DFT results

| Formula | Symmetry | System | experiment | Functional | Remark | Result |
|---|---|---|---|---|---|---|
| trigonal WMoS$_3$Se | P3m1, no. 156 | I incorporated on the Se sublattice, 1-in-4 replacement | - | PET-OMat-S+D3(BJ) (machine-learned potential) | - | energy of substitution 1.04 eV |
| orthorhombic Fe$_2$OSe | Cmmm, no. 65 | As incorporated on the O sublattice, 1-in-8 replacement | - | PBEsol | - | energy of substitution 3.58 eV |
| rhombohedral HfZrWMo$_3$ | R3m, no. 160 | neutral Mo-on-Hf antisite defect, 24 atoms/cell | - | optB88-vdW | - | density of states N(E) averaged over approximately E$_F$ ± 0.4 eV 0.641 states/eV per atom |
| monoclinic NbW$_2$S$_4$Se$_2$ | Cm, no. 8 | nanosheet, 1-layer | - | rev-vdW-DF2 | - | density of states N(E) averaged over approximately E$_F$ ± 0.2 eV 0.406 states/eV per atom |
| monoclinic Nb$_2$Mo$_3$ | C2/m, no. 12 | - | - | optB88-vdW | - | calculated electronic band gap 0.00 eV |
| orthorhombic Ta$_2$O$_5$ | Pmmn, no. 59 | (010) face, 19.7 Å thick | Ta2O5 (phase not stated): electron affinity 3.2 eV | PBEsol | - | electron affinity (EA) 4.64 eV |
| rhombohedral MgZnO$_2$ | R-3m, no. 166 | - | Mg0.5Zn0.5O (alloy): band gap 4.5 eV (film) | LDA | - | calculated largest energy gap near the Fermi level 2.841 eV; calculated HOMO-LUMO gap 2.841 eV |
| monoclinic TiNbSiGe | Cm, no. 8 | (010) face, 9.1 Å thick | - | PBE | - | mean nearest-neighbour distance 2.584 Å; distance between the top and bottom atomic planes of the slab 7.590 Å; minimum atomic pair distance r$_{min}$ 2.501 Å |
| AgCuAs2S2 | Pmn21 | (100) surface, 5.8 Å film | - | r2SCAN | doubtful: it includes the strain energy of another functional's geometry | surface formation energy 0.35 J/m² |
| RuNiAl2 | P4/mmm | (110) surface, 8.4 Å film | - | PET-OMat-S (machine-learned potential) | - | surface formation energy 1.88 J/m² |
| tetragonal GdNiSi | P4/nmm, no. 129 | (100) face, 4.0 Å thick | - | PBEsol | - | net spin moment 2.44 Bohr magnetons per atom |
| Co3Ag | Pm-3m | - | - | EAM (force field) | - | average volume per atom 12.9 A^3/atom |